DFT results

1. monoclinic ZrO2 in P21/c, Ga on Zr's site next to a vacancy of O, charge +2, spin 1/2, on the O site with 3 Zr at a mean 2.09 Å, about C1 symmetry, nucleus: Zr with 7 O at 2.04 to 2.28 Å, 4.7 Å from the atom with the most spin: PBEsol on HSE06 geometries (remark: the isotropic part lacks core polarization) b(⁹¹Zr) (axial hf coupling, A∥ = a + 2b) -1.99 MHz
2. cubic Al2Pt in Fm-3m, #225, suspended (100)-oriented film, 1.67 nm in thickness,, conduction along [011] at 300 K, 11 layers of atoms, each face ending in aluminum: PBEsol + non-self-consistent spin-orbit coupling on rescaled r2SCAN geometries (remark: not checked against measurements) ballistic conductance normalised to width 14.6 G₀/nm, specific ballistic conductance Gb/A 0.676 ×10¹⁵ S/m², ballistic conductance per unit area relative to bulk 0.789, CRTA conductivity divided by the bulk value at identical τ 0.657
3. cubic Mo in Im-3m, #229, Cu_Mo-B_i pair, 108-site supercell, pair separation 3.51 Å, 2 common host neighbors, B coordinated by 6 Mo: DFT-r2SCAN excess relaxation volume of the pair over the two separated defects combined 0.1 Å3, maximum host-atom displacement 0.43 Å, QTAIM atomic charge q(Cu) -0.37 e, shortest copper-molybdenum distance 2.74 Å, Cu off-site displacement 0.03 Å, QTAIM atomic charge q(B) -1.01 e
4. gas-phase dissociative electron attachment e⁻ + CoCp(SMe2) → CoCp⁻ + Me2S: ωB97M-V//ωB97X-D3(BJ) (remark: not checked against measurements; a structure keeps a stray imaginary mode) minimum energy thermochemically required for the reaction at 0 K 0.69 eV
5. bare m-HfO2(001) surface, surface Hf atom (bonded to 4 O, and to N of the adsorbate; 0.7 Å below the adsorbate-free surface's top heavy atom) beside intact adsorbed SiMe2(NMe2)2, adsorbate coverage of 0.95 per nm²: r2SCAN on r2SCAN+rVV10 geometries (remark: the surface is metastable, as it has a lower form; a bond of the surface opens) atoms-in-molecules (AIM) charge on Hf in the ground state 2.54 e, atoms-in-molecules (AIM) charge on Hf with the core vacancy present and its charge counted 2.67 e
6. amorphous HfO2 on amorphous Al2O3, Hf atom (bonded to 6 O at 1.99 to 2.22 Å; 2.4 Å from the defect's centre; 1.7 Å into the amorphous HfO2 from the interface) at an O vacancy (charge +2; 0.1 Å into the amorphous Al2O3 from the interface) in a stack: r2SCAN ΔSCF on HSE06 geometries (remark: atoms' shifts narrowly missed their lab check; one small model of the interface; includes a wider rearrangement of the stack; atoms move off their sites; a lower structure may be missing; the frozen core made Hf's shifts 21% too large in test molecules) Hf 4f binding energy shift relative to the average inside the defect-free amorphous HfO2 0.49 eV
7. initially clean Si(100)-p(2×2) with buckled dimers after adsorption of 6.8 I atoms per nm², removal of one surface atom as SiI4(g), 1.18 nm^2 surface supercell: r2SCAN+rVV10 (remark: not checked against measurements; an upper bound) energy required for removal at the least strongly held site found, any ligands being taken from the surface 6.04 eV
8. single Mn adatom on 1.5% biaxially tensile-strained W(110): transition-state theory on PBEsol with r2SCAN+rVV10's prefactor (remark: not checked against measurements) per-path rate constant for hopping in the lowest-barrier direction at 25 °C 260000 s⁻¹, per-path rate constant for hopping in the lowest-barrier direction at 100 °C 6.4e+06 s⁻¹, per-path rate constant for hopping in the lowest-barrier direction at 250 °C 2.6e+08 s⁻¹, per-path rate constant for hopping in the lowest-barrier direction at 400 °C 2e+09 s⁻¹
9. CaF2 (111), reaction Ca(Me2amd)2* → Ca vacancy + Ca(Me2amd)2(g) (Me2amd = N,N'-dimethylacetamidinate) at a top Ca atom (originally bonded to 7 F), 1.52 nm^2 surface supercell: RPBE//r2SCAN+rVV10 (remark: not checked against measurements; a state may be metastable) ΔE_des of the etch product 1.54 eV
10. amorphous In-Zn oxide (In:Zn = 1:2), O atom (bonded to 1 In and 3 Zn; 2.99 Å from the defect) at an O vacancy (charge +2; the missing O was bonded to 2 In and 2 Zn; nearest metals Zn at 2.2 Å, In at 2.5 Å, Zn at 2.6 Å, In at 2.6 Å and Zn at 3.3 Å): DFT-r2SCAN (remark: not checked against measurements; a learned potential made the glass; without the cell's charged background, about 0.2 eV higher per unit of positive charge; with the core hole its sign may differ) initial-state O 1s binding energy relative to the average for oxygen in the defect-free film 0.26 eV, O 1s BE shift (initial state only, same atom, defective minus pristine) 0.25 eV
11. AlN, Pd on the Al site, total magnetic moment 2 μB for q = +1 and 3 μB for q = 0: DD-r2SCAN + one-dimensional multiphonon theory with HSE06 coupling (remark: such values missed their lab check badly, and real capture can be far faster) σp(T = 300 K) for direct multiphonon capture of a hole at a defect of charge 0 9.8e-17 cm²
12. corundum (Al2O3), Si on the Al site complexed with C on the Al site, charge -1, spin 1/2, about C1 symmetry, nucleus: C with 2 O at 1.41 to 1.43 Å and 1 Si at 1.79 Å, part of the defect and with the most spin: PBEsol on HSE06 geometries A_iso(¹³C) 392 MHz, anisotropic ¹³C HFC A_aniso (A∥ = A_iso + 2A_aniso) 70.7 MHz, N↑ − N↓ in the atom's Voronoi cell 0.657 electrons